Computed values

clean molybdenum (110) surface, reaction MoCl5 → MoCl4* + Cl* at a full inhibitor layer of acetylacetone (enol) (bound by Hacac → C5H7O2* + ½ H2; 3.3 per nm²), less one molecule per cell,, in-plane cell area 1.54 nm²
functional: r2SCAN+rVV10
remark: an unconfirmed saddle
Bader charge of the reacting Cl atom at the transition state: -0.62 e